Calculated properties

crystal & space group & system & theory & remark & ε(0) & lab value \\
\hline
TiSrO3 & P21/m & - & DFT-PBEsol & - & 10.1 & TiSrO3 (cubic, Pm-3m): static permittivity = 300 \\
CsNa2LaCl6 & R3 & - & DFT-PBEsol & - & 6.5 & - \\
Ag2ScInS4 & I-4 & +3.6% shear strain between [001] and [100] & DFT-r2SCAN & - & 9.2 & - \\
chalcopyrite CuBSe2 & I-42d & - & DFT-PBEsol & - & 10.8 & - \\
MgInAlSe4 & I-4 & +1.5% biaxial strain in the (110) plane & DFT-PBEsol & - & 9.2 & - \\
In2CS & I-42d & - & DFT-PBEsol & doubtful & 14.8 & - \\
Li4Cs2Br5Cl & I-42m & +3.6% shear, axes [100] and [001] & DFT-PBEsol & - & 6.1 & - \\
ZnMg2O3 & Cc & under biaxial strain of +2.4% in the (001) plane & DFT-r2SCAN & - & 6.8 & - \\